First-principles data

Formula & Symmetry & Case & Method & Remark & Surface energy [J/m²] \\
\hline
spinel MnRh2O4 & - & (310)-oriented surface & DFT (r2SCAN) & - & 1.72 \\
rhombohedral potassium bismuth telluride KBiTe2 & R-3m & (10-17)-oriented surface & r2SCAN+rVV10 & - & 0.37 \\
orthorhombic sodium gold sulfide Na3Au5S4 & Ccce & (100)-oriented surface & DFT (r2SCAN) & - & 0.31 \\
orthorhombic V-W-Mo compound VW4Mo4 & Fmmm & (111)-oriented surface & DFT (r2SCAN) & - & 3.43 \\
tetragonal cobalt scandium rhodium telluride CoSc2RhTe2 & P-4m2 & (100)-oriented surface, spin-restricted & DFT (r2SCAN) & - & 1.15 \\
orthorhombic ordered RbBr0.5Cl2.5 & Pmc21 & (100)-oriented surface & r2SCAN+rVV10 & - & 0.18 \\
orthorhombic molybdenum beryllium silicide MoBeSi & Fdd2 & (130)-oriented surface & DFT (PBEsol) & - & 2.43 \\
RhGa6 & Ccce & (100) surface & DFT (PBEsol) & - & 0.78 \\
monoclinic C14H24 & C2/m & (010)-oriented surface & r2SCAN+rVV10 & - & 0.07 \\
triclinic CsGe2Br5 & P1 & (101)-oriented surface & DFT (r2SCAN) & - & 0.09 \\
hexagonal tungsten selenide WSe2 & P-6m2 & (11-28)-oriented surface & r2SCAN+rVV10 & - & 1.08 \\
cubic potassium ruthenium tin hydride K2RuSnH6 & Fm-3m & (331)-oriented surface & DFT (r2SCAN) & perhaps lowered by a distortion & 0.30 \\
LiAl2TaN4 & Pmn21 & (101) surface & DFT (r2SCAN) & - & 1.80 \\
tetragonal niobium silicide Nb5Si3 & I4/mcm & (310)-oriented surface & DFT (r2SCAN) & - & 2.57 \\
tetragonal Ta-Mo compound TaMo & P4/nmm & (101)-oriented surface & DFT (r2SCAN) & - & 3.23 \\
rhombohedral chromium technetium carbide Cr3Tc2C4 & R3m & (10-14)-oriented surface, spin-restricted & DFT (r2SCAN) & - & 3.12 \\